According to GGA-PBEsol, rhombohedral Al4BiP3 (R3m, rhombohedral) has a heat of formation of -0.32 eV/atom.
According to LC-ωPBE, Ra2ZrSnO6 (Fm-3m) (-1% biaxial strain in the (001) plane) has a calculated minimum direct energy gap of 11.41 eV.